Calculated properties

* CsRbWMo2Tc3Sb3Se3 [P21/m]: r²SCAN+rVV10 (remark: the magnetic order is undecided) size of the spin polarisation at Fermi level 57 %
* foordite (tin niobate): r2SCAN density 5.67 g/cm³, energy above competing phases -28 meV/atom, cohesive energy 6.27 eV/atom
* Ag1 O2 Y1 [R-3m, No. 166]: r2SCAN bulk modulus 116 GPa
* I3 La1 Se2 Sn2 [Cmcm, No. 63], (011) facet: r2SCAN surface energy 0.1 J/m2